DFT results

Q: What does r²SCAN+rVV10 give for the etch step (*Ge)3GeH + Br(g) → (*Ge)3Ge• + HBr(g) (Br• taking H) on Ge(111) with a monolayer of H (one on each outermost Ge atom) (1.25 nm² cell) (remark: without the halogen atom's spin-orbit coupling)?
A: The zero-point correction to the reaction energy (from the separated reactants to the separated products) is -0.04 eV.